{"compound": "InGaZnO4 quenched into the amorphous state at 3 K ps⁻¹", "system": "O atom (bonded to 1 In and 2 Ga at 1.86 to 2.11 Å), no defects, quench #7", "method": "HSE06 on r²SCAN geometries", "remark": "such values missed their lab check; a learned potential made the glass", "¹⁷O quadrupolar coupling constant C_Q [MHz]": 6.08}